| compound | system | theory | remark | shortest bond from adsorbate Cl to surface Zn [Å] | shortest bond from adsorbate Hf to surface O [Å] | shortest hydrogen bond (O-H···Cl, from the surface's H to the acceptor) [Å] | largest change in Hf-Cl bond length on adsorption [Å] |
|---|---|---|---|---|---|---|---|
| HfCl4 adsorbate on hydroxylated hexagonal wurtzite ZnO(10-10) with surface densities of 3.0 nm⁻² terminal OH, 3.0 nm⁻² bridging OH and 3.0 nm⁻² H2O | undissociated, 0.75 molecules/nm² | r²SCAN+rVV10 | a bond of the surface opens | 2.35 | 2.08 | 2.27 | 0.388 |